DFT results

Task: estimate the MACE-MPA-0 (machine-learned potential) result for MgHfNi4 (F-43m).
Answer: shear modulus (Hill average) 73.81 GPa, Young's modulus (Hill average) 192.6 GPa, elastic constant C11 239.6 GPa, elastic constant C12 127.1 GPa, elastic constant C44 88.54 GPa and Poisson's ratio (Hill average) 0.305

Task: estimate the DFT-HSE06 result for CuGa3Bi2Se2 (P-4m2).
Answer: volume 26.9 Å³/atom

Task: estimate the DFT-r2SCAN result for YPdP (P63/mmc) (+2% biaxial strain in the (0001) plane).
Answer: volume 19.2 Å³/atom

Q: What does DFT-PBEsol give for WMo5 (C2/m) (remark: without LO-TO splitting)?
A: The top optical phonon is 269 cm-1.

Task: estimate the rMS-RPBEl result for VSb4 (C2/c) (remark: doubtful: it includes the strain energy of another functional's geometry).
Answer: energy of formation 0.06 eV/atom

Q: What does DFT-r2SCAN give for Cr4N (Cmmm) (at 5 GPa) (remark: doubtful)?
A: The lowest optical phonon at the zone centre (negative if imaginary) is -84.90 cm⁻¹.

Q: What does DFT-r2SCAN give for Al3BAs3Sb (P3m1) (remark: doubtful: differences from other cells or methods may come from unequal k-meshes, smearings or other settings; without LO-TO splitting)?
A: The top optical phonon is 558 cm-1.

Task: estimate the MACE-MPA-0+D3(BJ) (machine-learned potential) result for ordered Cs0.25K0.25Rb0.5MgP (I4mm).
Answer: volume 25.4 Å³/atom